formula & case & functional & remark & segregation energy from the film's middle (negative if favorable) [eV per Ge] \\
\hline
freestanding ($\bar{1}$11)-oriented monoclinic ZrO$_{2}$ (P21/c) thin film with a thickness of 6 cation layers & bare, doped with 1 Ge for Zr per 44 Å² cell, dopants in the outermost cation layer & r²SCAN on r²SCAN+rVV10 geometries & the same calculation in r2SCAN+rVV10 missed its lab check & -0.574 \\
freestanding ($\bar{1}$11)-oriented monoclinic Hf$_{0.5}$Zr$_{0.5}$O$_{2}$ (P21/c) thin film with a thickness of 6 cation layers & Hf and Zr in alternate planes, bare, doped with 1 Ge for Hf per 44 Å² cell, dopants in the outermost cation layer & LDA on r²SCAN+rVV10 geometries & the same calculation in r2SCAN+rVV10 missed its lab check & -0.544 \\